{"formula": "gaseous Fe(CO)3(PF3)", "case": "name: tricarbonyl(trifluorophosphine)iron", "xc": "ωB97X-D3(BJ)", "remark": "a ground state's spin is unsure", "shortest central atom–ligand distance d(Fe–C) [Å]": 1.836, "maximum centre-to-ligand Fe–C distance [Å]": 1.865, "Fe–P distance [Å]": 2.122, "smallest C–Fe–C bond angle [°]": 100, "largest C–Fe–C bond angle [°]": 151, "C-Fe-P bond angle (min.) [°]": 96}